Simulation summary

formula; space group; case; theory; remark; result
HfRhPdSn; No. 216; -; v2-sregTM; -; "density of states within about 0.2 eV of the Fermi level 0.575 states/eV per atom; mean Fermi velocity 3.849 10⁵ m/s"
chalcopyrite CuAlS2; -; substitutional Hf impurity at the Al site (Hf_Al), 1-in-10 replacement; r2SCAN meta-GGA; -; "net spin moment of the cell 1 μB; largest spin moment on one atom 0.454 μB"
HfCrP(10-10) surface; No. 189; film 11.4 angstroms in thickness; r2SCAN meta-GGA; doubtful: it includes the strain energy of another functional's geometry; surface energy 2.12 J/m²
MnFeNi5Ga; No. 38; -; r2SCAN meta-GGA; doubtful; volume 11.5 Å³ per atom